WC run on C15 TaCo2 [Fd-3m] finished: density of states within about 0.2 eV of the Fermi level = 1.449 states/eV per atom, spin polarisation near the Fermi level = -23.19 %, largest spin moment on one atom = 0.366 μB
MS-PBEl run on hexagonal close-packed Ru, (0001) in-plane biaxial strain of +1.6%, no out-of-plane cell relaxation finished: density of states within about 0.2 eV of the Fermi level = 0.786 states/eV per atom, mean Fermi velocity = 6.781 10⁵ m/s, energy relative to the unstrained cell = 16.33 meV/atom, mean in-plane stress, positive in tension = 12.01 GPa
v2-sregTM run on orthorhombic Co5Si3 (cobalt silicide) [Cmmm] finished: density of states within about 0.2 eV of the Fermi level = 0.395 states/eV per atom, spin polarisation near the Fermi level = 28.14 %, largest spin moment on one atom = 0.648 μB
rev-vdW-DF2 run on monoclinic Mo2SnSe6 (molybdenum tin selenide) [Cm] finished: density of states within about 0.2 eV of the Fermi level = 0.331 states/eV per atom
r2SCAN run on Ca2Pt2Al [Immm], -1.5% uniaxial strain along [001] finished: density of states within about 0.2 eV of the Fermi level = 0.381 states/eV per atom, energy relative to the unstrained cell = 1.418 meV/atom, uniaxial stress, positive in tension = -1.403 GPa
LDA run on trigonal GaBiSe2Te [P3m1], +0.8% isotropic strain within the (0001) plane finished: density of states within about 0.2 eV of the Fermi level = 0.108 states/eV per atom, energy relative to the unstrained cell = 0.903 meV/atom, mean in-plane stress, positive in tension = 0.753 GPa
PBEsol+SOC run on ZrTiCoSi2 [I-4m2] finished: density of states within about 0.2 eV of the Fermi level = 0.933 states/eV per atom, largest spin moment on one atom = 0.664 μB, largest orbital moment on one atom, in size = 0.015 μB
TASK run on tetragonal intermetallic FeNiCu2 [I-4m2], lattice fixed to that of FePtCu2 finished: density of states within about 0.2 eV of the Fermi level = 0.515 states/eV per atom, mean Fermi velocity = 4.107 10⁵ m/s, spin polarisation near the Fermi level = -47.50 %, largest spin moment on one atom = 3.429 μB